First-principles data

Within HSE06, a Si vacancy with added 2 H near the interface of HfO2 on Si(001) (3.1 Å into the Si from interface 1, the upper (001) face of Si against HfO2) (remark: one site in one model; a metastable level; the passivant doesn't stay bonded at the defect; includes a wider rearrangement of the stack; its rebonding leaves an atom further out short of a bond; its depth differs with its charge; this method missed its lab check) is found to have a trap energy E<sub>T</sub> − E<sub>V</sub> for the +4/+3 transition, referenced to the Si valence band of 0.49 eV.